Calculated properties

ωB97X-D3(BJ) predicts that gaseous LaCl3(NMe3) (name: trichloro(trimethylamine)lanthanum) has a charge on the La atom from Hirshfeld population analysis (HPA) of 0.73 e, a Hirshfeld charge on each Cl atom of -0.35 e and a trimethylamine ligand Hirshfeld charge of 0.33 e. ωB97X-D3(BJ) predicts that gaseous LaH(OiPr)2⁺ (doublet, rearranged, cation of: hydridodiisopropoxolanthanum) has a charge on the La atom from Hirshfeld population analysis (HPA) of 0.85 e and a Hirshfeld spin density on La of 0.96. ωB97X-D3(BJ) predicts that gaseous LaH(NEtMe)2 (name: bis(ethylmethylamido)hydridolanthanum) has a charge on the La atom from Hirshfeld population analysis (HPA) of 0.78 e, a Hirshfeld partial charge on the terminal hydrogen bound to the central lanthanum of -0.31 e, a least positive Hirshfeld charge on one ethylmethylamido ligand of -0.26 e and a most positive Hirshfeld charge on one ethylmethylamido ligand of -0.22 e.